Computed values

compound  system  theory  remark  result
the reaction Ru(dmbd)(CO)3* → Ru(dmbd)(CO)2* + CO* on Ru(0001) precovered with 1.3 dmbd per nm²  1.59 nm² cell, dmbd: 2,3-dimethylbutadiene  harmonic transition-state theory on rev-vdW-DF2  this method missed its lab check on clean surfaces' barriers; a ligand is bound by another atom than usual; may be too fast, as any rise to the separated fragments isn't counted  200 °C forward rate constant, log10(k/s⁻¹) 12.2; 300 °C forward rate constant, log10(k/s⁻¹) 12.4; 400 °C forward rate constant, log10(k/s⁻¹) 12.7
surface reaction SiCl2(CH3)2_ads → SiCl2CH3_ads + CH3_ads over Ir(111)  -  harmonic transition-state theory on r2SCAN+rVV10//rev-vdW-DF2  the same calculation in rev-vdW-DF2 missed its lab check on barriers; a lower path, on which other bonds change too, may exist; further bonds break past the saddle  200 °C forward rate constant, log10(k/s⁻¹) 1.0; 300 °C forward rate constant, log10(k/s⁻¹) 2.8; 400 °C forward rate constant, log10(k/s⁻¹) 4.1; log10 of the backward rate constant in site⁻¹ s⁻¹ at 300 °C and unit coverages -8.0; log10 γ at 300 °C, γ = reaction probability per gas-surface collision -7.1